Calculated properties

zinc blende GaAs in F-43m, no. 216, P_{Ga}, defects of charge +2 at 1 × 10²⁰ cm⁻³, no scattering by free electrons or holes by PBEsol (partly with r2SCAN force constants) + T-matrix and Boltzmann transport (remark: the same calculation in r2SCAN missed its lab check on dopants that give free carriers) => lattice thermal conductivity at 300 K (with only the defect's mass change) 32.9 W/(m K)
clean copper (111) surface, ordered monolayer of the alkyne C12H5F17 (R-C≡CH → RCC* + ½ H2, R = 1H,1H,2H,2H-perfluorodecyl) by rev-vdW-DF2 (remark: not checked against measurements; a small difference, which magnifies errors) => reaction energy per added molecule (on going from 2.60 to 3.04 per nm², negative if favourable) -1.6 eV, reaction energy per added molecule (on going from 3.04 to 3.64 per nm², negative if favourable) -1.2 eV
Ga2O3 in C2/m, no. 12, beta gallium oxide type, a longest, b shortest, beta = 104 deg, shear loading on (100) parallel to [010], all other strains free to relax by r2SCAN meta-GGA (remark: past the first instability in r2SCAN) => volume change (at 15.8% shear strain) 0.6 %
amorphous In-Ga oxide (In:Ga = 1:1), Ga atom (neighbours O at 1.82, 1.83 and 1.85 Å; H at 1.61 Å; nearest metal Ga at 3.18 Å; 1.61 Å from the defect) at an O vacancy holding one H (charge 0; as H on metal; the missing O was bonded to 3 Ga; nearest metals Ga at 1.8 Å, In at 2.0 Å, Ga at 2.7 Å, Ga at 3.3 Å and Ga at 3.4 Å) by LAK on r2SCAN geometries (remark: not checked against measurements; a learned potential made the glass; the isotropic part lacks core polarization; this form is never the stable one in HSE06) => isotropic ⁶⁹Ga hyperfine coupling 37.7 MHz, principal ⁶⁹Ga hyperfine value (smallest in size) 34.4 MHz, principal ⁶⁹Ga hyperfine value (middle in size) 34.8 MHz, principal ⁶⁹Ga hyperfine value (largest in size) 43.8 MHz
amorphous ternary oxide containing indium and gallium in a mole ratio of 1 to 5, O atom (bonded to 1 In and 2 Ga; 2.55 Å from the defect) at interstitial H (charge -1; as H on metal; nearest metals Ga at 1.7 Å, In at 2.3 Å, Ga at 2.5 Å, In at 2.8 Å and In at 3.1 Å) by r2SCAN meta-GGA (remark: not checked against measurements; a learned potential made the glass; usually not the lowest form at this charge; without the cell's charged background, about 0.2 eV higher per unit of positive charge; with the core hole its sign may differ) => initial-state O 1s binding-energy shift (relative to its element's mean in the defect-free film) -0.29 eV, initial-state O 1s binding-energy shift (relative to the same atom without the defect) -0.25 eV
Si-I, Zn_{i}, at the energy minimum of the migration path by HSE06 hybrid DFT (remark: the same calculation in r2SCAN missed its lab check) => isotropic principal value of the elastic dipole (positive if it expands the crystal) (charge +2, Fermi level at the valence band top) 6.8 eV
gas-phase reaction Y(MeCp)3 + NH3 → Y(MeCp)2(NH2) + MeCpH by PBE0-D3(BJ) => magnitude of the transition state's imaginary frequency 726 cm-1, N-H distance in the transition state (breaking bond) 1.566 Å, Y-C distance in the transition state (breaking bond) 3.646 Å, C-H distance in the transition state (forming bond) 1.261 Å, Y-N distance in the transition state (forming bond) 2.267 Å
reaction AlH(dmap)* → Al(dmap)* + H* on Al-terminated θ-CuAl2(001), dmap: 1-dimethylamino-2-propoxide by harmonic transition-state theory on r2SCAN+rVV10//rev-vdW-DF2 (remark: the same calculation in rev-vdW-DF2 missed its lab check on barriers; the saddle has no imaginary mode on a rigid slab; the surface itself rearranges) => log10 of the forward rate constant in s⁻¹ (200 °C) 4.9, log10 of the forward rate constant in s⁻¹ (300 °C) 6.3, log10 of the forward rate constant in s⁻¹ (400 °C) 7.2, log10 of the backward rate constant in s⁻¹ (300 °C, per site at unit coverages) 10.1
bromellite (BeO), Si_{i} by DD-RSH-CAM => distance from the Si atom to its nearest neighbour, Be (charge -4) 1.98 Å
silanol-terminated SiO2 (α-cristobalite, (101) face) with 4.9 single ≡Si–OH sites per nm², surface O atom (bonded to Si, and to Zr of the adsorbate; 0.2 Å below the adsorbate-free surface's top heavy atom) beside the adsorbed product of the step O-Zr(C5H5)(NMe2)2* + O3 → O-Zr(C5H5)(NMe2)(NMeCH2-OOOH)* (earlier: ZrCp(NMe2)3 binds at O-H and loses NMe2 as HNMe2), surface coverage 0.61 nm⁻² by r2SCAN+rVV10 (remark: the product may have lower forms) => bond length O-Si 1.61 Å, bond length O-Zr (to the adsorbate) 1.99 Å
single ruthenium adatom on a bare MgO(100) surface, no chemical reaction with the support by DFT (PBEsol) (remark: the same calculation in r2SCAN+rVV10 missed its lab check) => binding energy against the free atom (positive if bound) 1.68 eV
amorphous ternary oxide containing gallium and zinc in a mole ratio of 1 to 1, Ga atom (with a share of the trapped electrons; neighbours O at 1.84, 1.85 and 1.98 Å; nearest metal Ga at 2.51 Å; 1.45 Å from the defect) at an O vacancy (charge 0; the missing O was bonded to 2 Ga and 2 Zn; nearest metals Ga at 1.4 Å, Ga at 1.6 Å, Zn at 2.3 Å, Zn at 2.8 Å and Zn at 2.9 Å) by LAK on r2SCAN geometries (remark: such values missed their lab check; a learned potential made the glass) => quadrupole coupling C_Q of ⁷¹Ga 20.1 MHz, field-gradient asymmetry η 0.62
wurtzite GaN in P63mc, no. 186, H_{i}-V_{N}, defect charge 0, Cs point symmetry by r2SCAN meta-GGA => mean distance from H to 2 Ga neighbours (for the defect's H) 1.670 Å, net spin moment 0 μB
unsupported (110) nanosheet comprising 8 cationic layers of m-HfO2 (P21/c), surface loading of 5 H2O for every 38 Å² of each face by r2SCAN on r2SCAN+rVV10 geometries (remark: the same calculation in r2SCAN+rVV10 missed its lab check) => surface energy (mean of both faces, relative to the crystal and free H2O at 0 K) -0.86 J/m², energy change from the bare film (per H2O taken up, negative if favorable) -1.192 eV
amorphous ternary oxide containing indium and zinc in a mole ratio of 1 to 2, In atom (bonded to 6 O; 3.34 Å from the defect) at an O vacancy holding two H (charge 0; as two H on metals; the missing O was bonded to 4 In; nearest metals In at 2.3 Å, In at 2.6 Å, In at 2.6 Å, In at 2.8 Å and Zn at 3.0 Å) by r2SCAN meta-GGA (remark: such values missed their lab check, which had only other elements; a learned potential made the glass; the sign means little, as η is near 1) => quadrupole coupling C_Q of ¹¹⁵In 200 MHz, field-gradient asymmetry η 0.91
dissociative electron attachment to gas-phase Fe(C2H4)(CO)4 producing Fe(C2H4)(CO)3⁻ and CO by ωB97M-V//ωB97X-D3(BJ) (remark: not checked against measurements; the double hybrid and the other functionals disagree) => thermochemical threshold energy at 0 K -0.51 eV
wurtzite GaN with 16.7% B on the cation sublattice, fully relaxed, single Ga40B8N48 SQS by r2SCAN meta-GGA (remark: the same calculation in r2SCAN+rVV10 missed its lab check) => optical permittivity perpendicular to c 5.34, optical permittivity along c 5.59
vapor-phase conversion of ZrCl4 and Al(CH3)3 into Zr(CH3)Cl3 and Al(CH3)2Cl by exchange of ligands by r2SCAN-D4//ωB97X-D3(BJ) (remark: not checked against measurements) => reaction enthalpy at 298 K 13.8 kJ/mol
cubic diamond (C), H_{i}-C_{i}, ground-state structure at each charge state q by r2SCAN meta-GGA => lowest principal value of the elastic dipole (positive if it expands the crystal) (charge 0) 22.0 eV, middle principal value of the elastic dipole (positive if it expands the crystal) (charge 0) 22.0 eV, highest principal value of the elastic dipole (positive if it expands the crystal) (charge 0) 65.6 eV
the reaction MoH2Cp2* → MoHCp2* + H* on Mo(110) precovered with 1.7 (Cp) per nm², 1.75 nm² cell by harmonic transition-state theory on RPBE//rev-vdW-DF2 (remark: may be too fast, as any rise to the separated fragments isn't counted) => log10 of the forward rate constant in s⁻¹ (200 °C) 10.8, log10 of the forward rate constant in s⁻¹ (300 °C) 11.4, log10 of the forward rate constant in s⁻¹ (400 °C) 11.7, log10 of the reaction probability per collision from the gas (300 °C, if the layer doesn't block it) 0.0
clean TiN(100), reaction [C4H9S]* + HfCl4 → Cl* + [C4H9S]HfCl3 at a full inhibitor layer of butanethiol (bound by BuSH → C4H9S* + ½ H2; 5.6 per nm²), less one molecule per cell,, supercell area of 1.78 nm² by rev-vdW-DF2//r2SCAN+rVV10 (remark: not checked against measurements; in the adsorbed product the ligand only bridges to the surface; other bonds change too; the reference layer relaxed to a lower form) => reaction energy (from the separated reactants to the adsorbed products) 0.38 eV
rock salt Al0.67Sc0.33N with P on 8.33% of the anion sites, fully relaxed, single Al32Sc16P4N44 SQS by HSE06 on r2SCAN+rVV10 geometries (remark: the same calculation in r2SCAN+rVV10 missed its lab check) => energy relative to the wurtzite phase 226.4 meV per formula unit
single Al adatom on Al(111) at +1.5% biaxial strain by RPBE (remark: the same calculation in r2SCAN+rVV10 missed its lab check on metal adatoms) => adsorption energy from the free atom (negative if bound) -2.539 eV
amorphous Si:H at 10 at.% H concentration (cell composition H12Si108), reaction Si-Si + NH3 → Si-NH2 + H-Si of one molecule with one Si-Si bond, at one 2.49 Å bond selected for its low-energy transition state, attacked Si coordinated to 4 Si, leaving Si to 4 Si at 82°, 111° and 132° to that bond by transition-state theory on r2SCAN+rVV10 (remark: not checked against measurements; a learned potential made the glass; may be several orders of magnitude too high; the highest of 2 saddles; no tunnelling or back reaction) => log10 of the rate constant in s⁻¹ (once the molecule is beside the bond, 25 °C) 6.1
CN adsorbed on Al/Rh-terminated RhAl(110) by rev-vdW-DF2 => net Bader charge on the adsorbate -0.88 e, work function change on adsorption (one adsorbate per 1.01 nm²) 0.22 eV, highest harmonic wavenumber of the adsorbate 1815 cm-1
aqueous conversion of [In(C6H8N3O2)(H2O)3]²⁺ (octahedral, singlet, ligand bound by 1 amine N, 1 carboxyl O and 1 ring N, protonated at ring N) to [In(C6H10N3O2)(OH)2(H2O)3]²⁺ (octahedral, singlet, ligand bound by 1 carboxyl O, protonated at amine N and ring N ×2), balanced by liquid water; ligand, in any protonation state: L-histidinate by r2SCAN-D4/SMD//B3LYP-D4 with no outer waters (remark: not checked against measurements) => standard Gibbs energy change at 25 °C 9.3 kJ/mol
perovskite-type LaScO3, +1% biaxially strained (001) film, P21/m structure, pseudo-cubic axes a ≤ b, single-domain fixed-strain response at 0 K by DFT-LDA (remark: not checked against measurements) => lowest principal static permittivity 28.0, middle principal static permittivity 32.9, highest principal static permittivity 33.9
perovskite-type SrTiO3/CaHfO3 superlattice with (111) interfaces, 1 and 1 cation planes in turn, stress-free, space group Pc, pseudocubic axes a ≤ b ≤ c, single domain at 0 K and fixed strain by DFT (PBEsol) (remark: the same calculation in r2SCAN+rVV10 missed its lab check; the cell is polar, so this may be a frozen ferroelectric's response; omits the quantum motion that keeps real SrTiO3 non-polar) => mean static permittivity 52.8, static permittivity normal to the layers 51.8, static permittivity along a 57.1, static permittivity along b 50.6, static permittivity along c 50.6
amorphous oxide with a metal composition of In:Ga:Zn = 1:1:2, O atom (bonded to 1 In and 2 Ga; 3.34 Å from the defect) at an O vacancy holding one H (charge -1; as H on metal; the missing O was bonded to 1 In, 1 Ga and 2 Zn; nearest metals Zn at 1.9 Å, Zn at 1.9 Å, In at 2.5 Å, Ga at 2.9 Å and In at 3.4 Å) by LAK on r2SCAN geometries (remark: such values missed their lab check; a learned potential made the glass; it may ionize in a larger cell; metals trap two of the electrons, and in HSE06 such forms are almost never as stable as charge +1; includes a lasting rearrangement of the glass) => quadrupole coupling C_Q of ¹⁷O 3.89 MHz
polar orthorhombic (Pca21) Hf0.5Zr0.5O2, Hf16Zr16O64 SQS (one configuration), (001) film strained biaxially by +2%, collective polarization reversal, o-t-o path by DFT-LDA (remark: not checked against measurements; the tetragonal structure is no minimum here, so the path may pass by others) => spontaneous polarization (half the charge switched along c) 50.5 μC/cm²
a-InGaZnO4 (low density, 5.24 g/cc), O atom (bonded to 1 Ga and 3 Zn at 1.90 to 2.04 Å), quenched structure 7, no defects by r2SCAN with semicore states (remark: such values missed their lab check; a learned potential made the glass) => quadrupole coupling C_Q of ¹⁷O -1.34 MHz
one Nb-for-Si substitution 0.6 Å deep in C54-type TiSi2(111) with Si termination, lattice parameters a < b < c by rev-vdW-DF2 (remark: the clean surface is partly reconstructed) => height of Nb above the clean surface's top atoms -0.61 Å, displacement of Nb from the lattice site 0.27 Å, distance from Nb to the nearest Ti 2.55 Å, distance from Nb to the nearest Si 2.62 Å, Bader charge of Nb 0.19 e, largest displacement of a host atom 0.49 Å